Simulation summary

| Crystal | Space group | Case | Theory | Remark | ¹¹B nuclear quadrupole coupling eQV_zz/h [MHz] |
|---|---|---|---|---|---|
| cubic BN | F-43m, #216 | substitutional Mg on the B site, charge 0, spin 1/2, about C3v symmetry, nucleus: B with 4 N at 1.50 to 1.59 Å, 3.23 Å from the atom with the most spin, mean of 6 alike | r2SCAN on HSE06 geometries | the sign means little, as η is near 1 | -0.59 |